First-principles data

Crystal	Symmetry	Method	Remark	Result
Mg3BaC4N8	R-3m	r²SCAN	-	hole mass (harmonic mean over directions) 0.914 m_e
Cd6ZnTe7 (cadmium zinc telluride)	R3m	GGA-PBEsol	-	hole mass (harmonic mean over directions) 0.149 m_e; shear modulus (Hill average) 14.92 GPa; Young's modulus (Hill average) 40.04 GPa; elastic constant C11 65.09 GPa; elastic constant C12 31.62 GPa
Li2PbSe3 (lithium lead selenide)	Imm2	GGA-PBEsol	doubtful: two programs disagree under PBEsol	hole mass (harmonic mean over directions) 0.363 m_e
ZnTiF6	Fm-3m	DFT-LDA	doubtful	hole mass (harmonic mean over directions) 1.185 m_e